1. barium boride [#221], neutral Ba_i, in the barium-rich limit, using a cell of 56 atoms: r²SCAN+SOC ΔEf 9.93 eV
2. Ta2Ti3C5 [#166], neutral V_Ti (site 2 of 2), 40-atom cell, chemical potentials of the pure elements: DFT-r2SCAN ΔEf 7.70 eV
3. In4AlAs4Sb [I-4m2], neutral As interstitial, 30-atom cell, from the pure elements: DFT-PBEsol ΔEf 2.13 eV
4. RuCu5 [#12], neutral V_Cu (next to 12 Cu), in the ruthenium-rich limit, using a cell of 30 atoms: DFT-PBEsol ΔEf 1.32 eV
5. Mg3Ir2PtIn3 [#189], neutral N_i, 27-atom cell, chemical potentials of the pure elements: DFT-PBEsol ΔEf 1.06 eV
6. Li2MgMnF6 [#146], neutral Mg_Mn, 40-atom cell, chemical potentials of the pure elements: DFT-PBEsol ΔEf -3.87 eV
7. Y5Bi4Te [#87], neutral Te_Y (next to 4 Bi and 2 Te), 30-atom cell, chemical potentials of the pure elements: DFT-HSE06 (remark: doubtful: it includes the strain energy of another functional's geometry) ΔEf 4.10 eV
8. BaMoO3 [#166], neutral V_O (site 2 of 2), 30-atom cell, chemical potentials of the pure elements: DFT-PBEsol (remark: doubtful) ΔEf 4.40 eV